Calculated properties

- clean (10-10)-oriented AlN surface, reaction NH3(g) → NH2* + H* (dissociative adsorption; NH2 goes to the Al atom and H to the N atom) at two bonded surface atoms (bare Al and bare N), 1.23 nm² supercell: r2SCAN+rVV10 d(N–Al) at the TS (bond formed) 1.92 Å, d(H–N) at the TS (bond formed) 1.42 Å, transition-state interatomic distance of the N–H bond broken in the reaction 1.27 Å, lower bound on the imaginary frequency of the transition state 1312 cm^-1